Relaxed structures from a DFT study of Al on Si's site next to N on O's site in HfSiO4 (I41/amd)

They can include metastable forms and reference structures, such as a clean host or a free molecule. Learned potentials proposed many of the starting structures, and made any amorphous part.

A periodic cell (AlHf30NO119Si29, charge +3, net moment 1 μB), relaxed in HSE06:
180
Lattice="9.8859 3.2953 8.9375 3.2953 -9.8859 -8.9375 -3.2953 9.8859 -8.9375" pbc="T T T"
O -0.014 1.214 -15.976
O 1.233 -3.263 -14.465
O 1.184 0.017 -13.804
Hf 3.177 -0.103 -13.404
Si -0.023 3.294 -13.409
O 3.3 -2.099 -12.993
O 3.565 2.092 -12.926
O -0.017 2.088 -12.319
O -0.007 4.508 -12.336
Si 3.29 -3.316 -11.91
Si 3.308 3.384 -11.89
O 2.088 0.023 -11.507
O 4.53 -0.032 -11.538
O -2.061 6.606 -11.5
O 2.092 3.261 -10.855
O 4.559 3.434 -10.868
O 2.075 -3.285 -10.84
O 4.506 -3.303 -10.847
Si 3.273 -6.593 -10.441
Si 3.324 0.004 -10.444
Hf -0.021 3.301 -10.424
Hf 6.602 3.179 -10.325
O 6.632 -1.245 -9.995
O -0.054 1.22 -9.973
O 0.006 5.374 -10.014
O 6.635 1.152 -9.935
O 3.284 -7.811 -9.371
O 3.256 -5.38 -9.367
O 3.307 -1.203 -9.362
O 3.359 1.227 -9.379
O 3.27 5.376 -9.359
Hf 3.299 -3.297 -8.942
Si 6.63 -0.069 -8.878
Hf 3.281 3.303 -8.923
Si 0.009 6.587 -8.937
O 1.21 -3.278 -8.522
O 5.38 -3.275 -8.536
O 1.207 3.283 -8.525
O 5.386 3.265 -8.516
O 7.803 3.277 -8.509
O 5.316 -6.57 -7.905
O 1.216 0.01 -7.859
O -1.197 6.587 -7.85
O 1.218 6.582 -7.857
O 5.403 -0.046 -7.84
O 7.838 -0.047 -7.818
Hf 3.236 -6.594 -7.469
Si 6.594 -3.261 -7.466
Hf 3.345 -0.01 -7.475
Hf 3.294 6.583 -7.456
Si -0.007 3.277 -7.447
Si 6.592 3.278 -7.423
O 3.291 -4.515 -7.042
O 3.301 -2.085 -7.046
O 3.292 2.072 -7.049
O 9.889 2.087 -7.017
O 3.293 4.5 -7.048
O 6.581 -4.481 -6.401
O 6.619 -2.078 -6.358
O -0.001 2.065 -6.36
O 6.599 2.067 -6.36
O -0.014 4.487 -6.365
O 6.581 4.498 -6.368
O 0.025 8.688 -6.347
Hf 6.503 -6.508 -6.093
Si 3.299 -3.298 -5.969
Hf 0.191 -0.009 -5.952
Si 3.297 3.286 -5.973
Si 9.854 3.307 -5.953
Hf 0.013 6.564 -5.975
Hf 6.579 6.577 -5.979
Hf 6.621 0.001 -5.925
O 2.157 -0.023 -5.56
O 2.08 6.592 -5.553
O 4.505 6.611 -5.572
O 8.659 6.593 -5.561
O 4.499 -6.628 -5.532
O 4.55 -0.008 -5.545
O 8.695 0.032 -5.516
O 2.09 -3.288 -4.888
O 4.512 -3.296 -4.893
O 2.083 3.291 -4.898
O 4.503 3.286 -4.898
O 8.658 3.308 -4.866
O 2.101 10.19 -4.926
O 8.685 -3.346 -4.836
Hf 6.571 -3.274 -4.469
Si 3.36 -0.011 -4.459
Si 9.908 0.075 -4.458
Hf 0.024 3.298 -4.468
Hf 6.575 3.298 -4.466
Si 3.298 6.598 -4.487
O 6.551 -5.376 -4.097
O 0.081 1.203 -4.058
O -0.015 5.371 -4.061
O 6.579 5.383 -4.065
O 6.591 7.807 -4.06
O 6.616 -1.21 -4.038
O 6.595 1.217 -4.036
O 3.318 -1.22 -3.388
O 9.901 -1.149 -3.381
O 3.306 1.204 -3.402
O 9.905 1.259 -3.359
O 3.308 5.388 -3.417
O 3.268 7.826 -3.421
Hf 3.309 -3.3 -2.979
Hf 9.876 -3.109 -2.983
Si 0.002 -0.006 -2.971
Si 6.598 0.007 -2.964
Hf 3.277 3.291 -3.017
Si 6.584 6.592 -2.987
Hf 9.842 3.324 -2.935
Hf 3.387 9.834 -2.865
O 5.389 -3.292 -2.573
O 7.81 -3.292 -2.563
O 11.947 -3.304 -2.588
O 1.189 3.306 -2.585
O 5.346 3.299 -2.577
O 7.777 3.304 -2.562
O 5.417 9.889 -2.532
O 1.202 -0.038 -1.889
O 5.384 -0.006 -1.888
O 7.811 0.008 -1.886
O 5.371 6.605 -1.912
O 7.793 6.591 -1.901
Si 6.591 -3.288 -1.486
Hf 3.296 -0.009 -1.488
Si 6.553 3.301 -1.508
Hf 3.292 6.562 -1.507
Si 6.638 9.892 -1.462
Hf 9.888 0.049 -1.445
O 9.889 -4.537 -1.24
O 3.312 -2.082 -1.066
O 9.877 -2.086 -1.084
O 3.225 2.072 -1.119
O 3.231 4.508 -1.13
O 9.826 2.107 -1.023
O 6.591 -2.079 -0.403
O 6.551 2.093 -0.42
O 6.554 4.511 -0.427
O 6.625 8.676 -0.393
O 6.601 11.104 -0.39
Si 9.868 -3.363 -0.069
Si 3.204 3.293 -0.077
Hf 0.02 0.002 0.015
Hf 6.595 -0.002 -0.011
Hf 6.588 6.605 -0.011
Si 9.823 3.316 0.064
O 2.092 -0.002 0.426
O 8.671 -0.007 0.427
O 4.523 0.055 0.446
O 4.514 6.585 0.404
O 8.662 6.583 0.423
O 8.662 -3.362 1.017
O 11.071 -3.362 1.023
O 4.427 3.315 0.972
O 8.644 3.31 1.205
Hf 6.453 3.305 1.4
Si 3.298 0.024 1.508
Si 9.889 -0.001 1.497
Hf 6.614 9.889 1.515
O 6.562 -1.187 1.93
O 6.724 1.276 1.934
O 6.577 5.34 1.918
O 6.588 7.788 1.934
O 9.885 -1.221 2.56
O 3.24 1.227 2.603
O 9.887 1.214 2.579
Si 6.677 0.033 2.962
Si 6.568 6.561 2.979
O 5.281 3.202 3.223
O 7.776 3.634 3.669
O 7.808 -0.011 4.105
O 7.777 6.513 4.081
Hf 9.922 -0.017 4.477
Al 5.305 2.051 4.473
N 7.343 4.137 4.603
O 9.854 2.097 4.859
O 6.508 2.096 5.687
O 8.638 3.318 7.006

A periodic cell (AlHf30NO119Si29, charge +3, net moment 1 μB), relaxed in DD-r2SCAN (26.9% exact exchange):
180
Lattice="9.8282 3.2761 8.9057 3.2761 -9.8282 -8.9057 -3.2761 9.8282 -8.9057" pbc="T T T"
O -0.014 1.208 -15.916
O 1.228 -3.245 -14.41
O 1.179 0.016 -13.76
Hf 3.161 -0.102 -13.357
Si -0.024 3.273 -13.361
O 3.282 -2.087 -12.943
O 3.546 2.076 -12.879
O -0.019 2.072 -12.279
O -0.007 4.481 -12.296
Si 3.271 -3.299 -11.869
Si 3.285 3.36 -11.85
O 2.075 0.023 -11.464
O 4.506 -0.033 -11.493
O -2.046 6.567 -11.456
O 2.061 -3.268 -10.806
O 4.481 -3.287 -10.813
O 2.077 3.237 -10.821
O 4.533 3.412 -10.837
Si 3.254 -6.557 -10.405
Si 3.304 0.002 -10.407
Hf -0.021 3.279 -10.387
Hf 6.564 3.159 -10.291
O 6.594 -1.242 -9.957
O 0.006 5.34 -9.975
O 6.595 1.145 -9.898
O -0.053 1.212 -9.934
O 3.34 1.22 -9.351
O 3.266 -7.769 -9.342
O 3.236 -5.349 -9.339
O 3.286 -1.2 -9.334
O 3.25 5.341 -9.331
Hf 3.279 -3.28 -8.911
Hf 3.262 3.281 -8.892
Si 0.009 6.547 -8.906
Hf -3.257 9.829 -8.891
Si 6.591 -0.071 -8.848
O 1.204 -3.261 -8.488
O 5.347 -3.257 -8.502
O 5.352 3.245 -8.484
O 1.201 3.262 -8.491
O 7.759 3.258 -8.476
O 5.284 -6.533 -7.879
O 1.209 0.008 -7.834
O 5.37 -0.049 -7.817
O 7.793 -0.048 -7.795
O -1.192 6.549 -7.827
O 1.212 6.542 -7.833
Hf 3.218 -6.558 -7.443
Si 6.556 -3.243 -7.44
Hf 3.323 -0.012 -7.448
Si -0.008 3.257 -7.421
Si 6.553 3.258 -7.399
Hf 3.275 6.543 -7.43
O 3.273 -4.493 -7.013
O 3.28 -2.073 -7.018
O 3.273 2.056 -7.02
O 9.831 2.072 -6.989
O 3.274 4.473 -7.02
O 6.543 -4.456 -6.382
O 6.542 4.471 -6.35
O 6.582 -2.066 -6.34
O -0.004 2.049 -6.342
O 6.56 2.052 -6.343
O -0.014 4.461 -6.347
O 0.027 8.635 -6.328
Hf 6.464 -6.471 -6.071
Si 3.278 3.265 -5.952
Hf 0.012 6.525 -5.955
Hf 6.54 6.537 -5.958
Si 3.279 -3.281 -5.949
Hf 0.184 -0.011 -5.932
Hf 6.582 0 -5.906
Si 9.797 3.286 -5.932
O 4.473 -6.593 -5.509
O 2.14 -0.025 -5.537
O 4.524 -0.01 -5.522
O 8.643 0.03 -5.493
O 2.066 6.549 -5.53
O 4.48 6.57 -5.549
O 8.606 6.553 -5.539
O 2.075 -3.27 -4.876
O 4.487 -3.278 -4.88
O 2.069 3.27 -4.886
O 4.479 3.265 -4.885
O 8.606 3.286 -4.853
O 2.086 10.129 -4.912
O 8.634 -3.332 -4.824
Hf 6.533 -3.257 -4.455
Hf 0.024 3.278 -4.453
Hf 6.537 3.276 -4.45
Si 3.279 6.556 -4.471
Si 3.338 -0.013 -4.445
Si 9.85 0.071 -4.443
O 6.508 -5.347 -4.081
O 6.578 -1.207 -4.02
O 0.079 1.196 -4.04
O 6.556 1.21 -4.019
O -0.016 5.336 -4.043
O 6.54 5.347 -4.047
O 6.553 7.76 -4.042
O 3.299 -1.216 -3.381
O 9.842 -1.148 -3.375
O 3.286 1.197 -3.394
O 9.847 1.25 -3.351
O 3.289 5.352 -3.408
O 3.246 7.779 -3.414
Hf 3.29 -3.282 -2.97
Hf 9.818 -3.099 -2.975
Si 0.003 -0.007 -2.961
Si 6.56 0.005 -2.954
Hf 3.258 3.269 -3.005
Si 6.546 6.551 -2.977
Hf 9.785 3.302 -2.926
Hf 3.368 9.774 -2.856
O 5.356 -3.275 -2.562
O 7.766 -3.278 -2.551
O 11.875 -3.291 -2.577
O 1.184 3.285 -2.573
O 5.313 3.277 -2.563
O 7.733 3.282 -2.549
O 5.386 9.829 -2.52
O 1.197 -0.041 -1.887
O 5.351 -0.007 -1.886
O 7.767 0.006 -1.884
O 5.338 6.565 -1.91
O 7.749 6.55 -1.899
Si 6.552 -3.272 -1.482
Hf 3.277 -0.011 -1.484
Si 6.516 3.279 -1.501
Hf 3.272 6.521 -1.502
Si 6.6 9.833 -1.457
Hf 9.83 0.044 -1.442
O 9.831 -4.515 -1.232
O 3.294 -2.07 -1.059
O 9.82 -2.076 -1.08
O 3.206 2.056 -1.111
O 3.213 4.481 -1.121
O 9.769 2.091 -1.016
O 6.553 -2.067 -0.407
O 6.515 2.077 -0.421
O 6.517 4.485 -0.428
O 6.588 8.623 -0.397
O 6.562 11.039 -0.394
Si 9.81 -3.346 -0.069
Si 3.187 3.272 -0.075
Hf 6.557 -0.004 -0.012
Hf 6.55 6.564 -0.012
Si 9.766 3.294 0.062
O 2.079 -0.004 0.429
O 8.618 -0.011 0.428
O 4.499 0.055 0.449
O 4.489 6.544 0.406
O 8.61 6.543 0.424
O 8.609 -3.345 1.008
O 11.008 -3.345 1.014
O 4.404 3.292 0.967
O 8.592 3.289 1.196
Hf 6.419 3.285 1.398
Si 3.279 0.023 1.502
Si 9.831 -0.004 1.491
Hf 6.575 9.83 1.508
O 6.521 -1.186 1.926
O 6.686 1.267 1.935
O 6.542 5.308 1.913
O 6.548 7.745 1.93
O 9.827 -1.218 2.546
O 3.223 1.221 2.589
O 9.826 1.206 2.565
Si 6.636 0.027 2.952
Si 6.531 6.524 2.967
O 5.253 3.188 3.219
O 7.735 3.61 3.65
O 7.763 -0.018 4.087
O 7.735 6.476 4.06
Hf 9.863 -0.019 4.461
Al 5.277 2.038 4.456
N 7.306 4.117 4.578
O 9.794 2.081 4.845
O 6.475 2.081 5.66
O 8.586 3.3 6.975

A periodic cell (AlHf30NO119Si29, charge +3, net moment 1 μB), relaxed in r2SCAN:
180
Lattice="9.8719 3.2906 8.956 3.2906 -9.8719 -8.956 -3.2906 9.8719 -8.956" pbc="T T T"
O -0.013 1.215 -16.008
O 1.235 -3.26 -14.494
O 1.186 0.016 -13.835
Hf 3.175 -0.102 -13.432
Si -0.024 3.287 -13.437
O 3.298 -2.095 -13.019
O 3.56 2.086 -12.954
O -0.007 4.503 -12.364
O -0.019 2.079 -12.347
Si 3.285 -3.314 -11.935
Si 3.299 3.377 -11.917
O 4.529 -0.033 -11.557
O 2.082 0.022 -11.531
O -2.054 6.596 -11.523
O 2.068 -3.282 -10.866
O 4.503 -3.301 -10.872
O 2.083 3.252 -10.88
O 4.555 3.429 -10.897
Si 3.269 -6.586 -10.464
Si 3.319 0.003 -10.465
Hf 6.594 3.178 -10.352
Hf -0.021 3.293 -10.446
O 6.622 -1.248 -10.016
O -0.051 1.218 -9.994
O 6.622 1.154 -9.958
O 0.005 5.36 -10.032
O 3.283 -7.805 -9.392
O 3.25 -5.37 -9.39
O 3.299 -1.207 -9.384
O 3.352 1.228 -9.401
O 3.263 5.363 -9.38
Hf 3.293 -3.294 -8.962
Si 0.009 6.575 -8.956
Si 6.618 -0.068 -8.899
Hf 3.277 3.296 -8.942
Hf -3.271 9.873 -8.942
O 5.368 -3.271 -8.553
O 1.211 -3.276 -8.538
O 1.209 3.277 -8.539
O 5.374 3.261 -8.534
O 7.796 3.272 -8.526
O 5.307 -6.561 -7.922
O 1.216 0.007 -7.876
O 5.39 -0.047 -7.861
O -1.2 6.577 -7.869
O 1.219 6.57 -7.875
O 7.829 -0.047 -7.839
Hf 3.233 -6.587 -7.485
Si 6.584 -3.257 -7.483
Hf 3.335 -0.012 -7.49
Si -0.008 3.271 -7.463
Hf 3.29 6.572 -7.472
Si 6.583 3.273 -7.442
O 3.287 -4.515 -7.055
O 3.295 -2.081 -7.06
O 3.288 2.063 -7.061
O 3.29 4.496 -7.061
O 9.875 2.079 -7.03
O 6.572 -4.478 -6.418
O 6.61 -2.073 -6.374
O -0.002 2.057 -6.375
O 6.588 2.059 -6.377
O -0.017 4.482 -6.379
O 6.572 4.493 -6.385
O 0.028 8.671 -6.362
Hf 6.494 -6.501 -6.106
Si 3.293 -3.295 -5.983
Hf 0.178 -0.012 -5.963
Si 3.294 3.279 -5.986
Si 9.841 3.3 -5.966
Hf 0.012 6.554 -5.988
Hf 6.57 6.566 -5.992
Hf 6.609 0 -5.94
O 2.145 -0.026 -5.57
O 4.544 -0.01 -5.555
O 2.073 6.577 -5.562
O 4.502 6.599 -5.582
O 8.642 6.582 -5.572
O 4.496 -6.622 -5.541
O 8.678 0.027 -5.526
O 2.082 -3.285 -4.902
O 4.507 -3.293 -4.906
O 2.078 3.287 -4.911
O 4.502 3.279 -4.91
O 8.643 3.3 -4.879
O 2.096 10.175 -4.935
O 8.668 -3.346 -4.85
Hf 6.56 -3.271 -4.48
Si 3.35 -0.013 -4.47
Si 9.892 0.069 -4.468
Hf 0.028 3.29 -4.477
Hf 6.567 3.291 -4.476
Si 3.293 6.585 -4.496
O 6.534 -5.366 -4.105
O 0.087 1.204 -4.063
O -0.018 5.357 -4.068
O 6.569 5.368 -4.072
O 6.582 7.797 -4.066
O 6.605 -1.214 -4.045
O 6.585 1.217 -4.044
O 3.312 -1.224 -3.398
O 9.887 -1.16 -3.393
O 3.299 1.205 -3.412
O 9.889 1.254 -3.368
O 3.304 5.374 -3.425
O 3.261 7.816 -3.431
Hf 3.304 -3.297 -2.986
Hf 9.861 -3.119 -2.993
Si 0.003 -0.007 -2.977
Si 6.588 0.005 -2.971
Hf 3.274 3.284 -3.021
Si 6.575 6.58 -2.994
Hf 9.829 3.316 -2.942
Hf 3.383 9.818 -2.873
O 5.376 -3.288 -2.577
O 7.801 -3.293 -2.567
O 11.928 -3.306 -2.595
O 1.193 3.302 -2.588
O 5.336 3.29 -2.579
O 7.77 3.296 -2.565
O 5.406 9.872 -2.535
O 1.205 -0.043 -1.895
O 5.372 -0.006 -1.895
O 7.803 0.005 -1.894
O 5.359 6.594 -1.919
O 7.785 6.579 -1.908
Si 6.581 -3.286 -1.49
Hf 3.291 -0.012 -1.492
Hf 9.874 0.043 -1.45
Si 6.546 3.293 -1.509
Hf 3.287 6.55 -1.511
Si 6.629 9.876 -1.465
O 9.876 -4.537 -1.239
O 3.308 -2.078 -1.067
O 9.864 -2.084 -1.089
O 3.221 2.063 -1.119
O 3.23 4.504 -1.128
O 9.814 2.097 -1.025
O 6.581 -2.074 -0.407
O 6.546 2.083 -0.421
O 6.547 4.506 -0.429
O 6.616 8.658 -0.396
O 6.59 11.09 -0.394
Si 9.854 -3.36 -0.069
Si 3.203 3.286 -0.075
Hf 6.585 -0.004 -0.012
Hf 6.579 6.592 -0.012
Si 9.811 3.307 0.061
O 2.086 -0.006 0.429
O 8.654 -0.012 0.428
O 4.521 0.053 0.449
O 4.511 6.576 0.406
O 8.645 6.571 0.425
O 8.646 -3.358 1.016
O 11.059 -3.359 1.022
O 4.429 3.305 0.973
O 8.627 3.304 1.2
Hf 6.452 3.299 1.41
Si 3.294 0.023 1.51
Si 9.874 -0.004 1.499
Hf 6.603 9.873 1.517
O 6.549 -1.193 1.936
O 6.717 1.274 1.944
O 6.566 5.331 1.918
O 6.579 7.782 1.943
O 9.871 -1.226 2.562
O 3.235 1.228 2.604
O 9.867 1.212 2.582
Si 6.667 0.027 2.969
Si 6.555 6.549 2.983
O 5.275 3.21 3.235
O 7.775 3.634 3.656
O 7.801 -0.02 4.112
O 7.77 6.494 4.084
Hf 9.906 -0.019 4.486
Al 5.304 2.055 4.482
N 7.34 4.144 4.605
O 9.835 2.088 4.871
O 6.514 2.1 5.692
O 8.624 3.316 7.019
